Calculated properties

CaNi2O4 (space group I41/amd)
functional: r2SCAN+U
hole effective density of states (Nv) at room temperature: 2.5e+19 cm^-3
energy offset ΔE to the next same-spin valence band: 0.23 eV
absolute VBM↑–VBM↓ separation: 0.70 eV

SrPuGeO5 (space group C2/c)
functional: DFT (r2SCAN)
hole effective density of states (Nv) at room temperature: 3e+20 cm^-3
energy offset ΔE to the next same-spin valence band: 0.30 eV
absolute VBM↑–VBM↓ separation: 2.07 eV

Tl2PaNpO6 (space group I4/mmm, tetragonal)
functional: DFT (r2SCAN)
hole effective density of states (Nv) at room temperature: 3e+20 cm^-3
energy offset ΔE to the next same-spin valence band: 0.40 eV
absolute VBM↑–VBM↓ separation: 1.14 eV

Fr2NiBr5 (space group I4mm)
functional: r2SCAN+U+rVV10
hole effective density of states (Nv) at room temperature: 1.4e+20 cm^-3
energy offset ΔE to the next same-spin valence band: 0.00 eV
absolute VBM↑–VBM↓ separation: 0.04 eV

CrTiO4 (space group P2/c)
functional: r2SCAN+U
hole effective density of states (Nv) at room temperature: 8.7e+19 cm^-3
energy offset ΔE to the next same-spin valence band: 0.17 eV
absolute VBM↑–VBM↓ separation: 0.90 eV

Li2BaCoO4 (space group I-42m, tetragonal)
functional: r2SCAN+U
hole effective density of states (Nv) at room temperature: 3.2e+20 cm^-3
energy offset ΔE to the next same-spin valence band: 0.00 eV
absolute VBM↑–VBM↓ separation: 0.01 eV

K2LiMnO4 (space group C2/m, monoclinic)
functional: r2SCAN+U
hole effective density of states (Nv) at room temperature: 1.6e+20 cm^-3
energy offset ΔE to the next same-spin valence band: 0.07 eV
absolute VBM↑–VBM↓ separation: 1.23 eV

TiV15O24 (space group P1)
functional: r2SCAN+U
hole effective density of states (Nv) at room temperature: 1.8e+20 cm^-3
energy offset ΔE to the next same-spin valence band: 0.42 eV
absolute VBM↑–VBM↓ separation: 0.55 eV

Rb2(O2)F2 (space group P2_1/c, monoclinic)
functional: DFT (r2SCAN)
hole effective density of states (Nv) at room temperature: 1.9e+21 cm^-3
energy offset ΔE to the next same-spin valence band: 0.00 eV
absolute VBM↑–VBM↓ separation: 0.00 eV

pyrochlore Mn2Sc2O7
functional: r2SCAN+U
hole effective density of states (Nv) at room temperature: 1.3e+20 cm^-3
energy offset ΔE to the next same-spin valence band: 0.00 eV
absolute VBM↑–VBM↓ separation: 0.05 eV

AuRu2O3F6 (space group Cm, monoclinic)
functional: DFT (r2SCAN)
hole effective density of states (Nv) at room temperature: 1e+20 cm^-3
energy offset ΔE to the next same-spin valence band: 0.30 eV
absolute VBM↑–VBM↓ separation: 0.11 eV

TlSr2OsO6 (space group P1)
functional: DFT (r2SCAN)
hole effective density of states (Nv) at room temperature: 2.1e+20 cm^-3
energy offset ΔE to the next same-spin valence band: 0.05 eV
absolute VBM↑–VBM↓ separation: 0.58 eV

LiMn2SbO6 (space group R3, rhombohedral)
functional: r2SCAN+U
hole effective density of states (Nv) at room temperature: 1e+20 cm^-3
energy offset ΔE to the next same-spin valence band: 0.26 eV
absolute VBM↑–VBM↓ separation: 1.90 eV

Mn2VO3(PO4) (space group Cm, monoclinic)
functional: r2SCAN+U
hole effective density of states (Nv) at room temperature: 1.4e+20 cm^-3
energy offset ΔE to the next same-spin valence band: 0.33 eV
absolute VBM↑–VBM↓ separation: 1.75 eV

KVSe2 (space group R-3m, rhombohedral)
functional: DFT (r2SCAN)
hole effective density of states (Nv) at room temperature: 2.3e+20 cm^-3
energy offset ΔE to the next same-spin valence band: 0.38 eV
absolute VBM↑–VBM↓ separation: 0.31 eV

RbMnGaF6 (space group P312)
functional: r2SCAN+U
hole effective density of states (Nv) at room temperature: 2.7e+21 cm^-3
energy offset ΔE to the next same-spin valence band: 0.00 eV
absolute VBM↑–VBM↓ separation: 2.95 eV